First-principles data

We ran LDA on Mg2RuIn2Ga [C2/m] (remark: doubtful: it includes the strain energy of another functional's geometry) and found that its energy of mixing ΔE$_{mix}$ (reference states: Mg$_2$RuGa$_3$ and Mg$_2$RuIn$_3$, both in space group R-3m) is 14.52 meV per atom.